First-principles data

According to OFR2, SrPb4Se5 [Immm] (remark: doubtful) has an electron band mass of 0.34 m₀.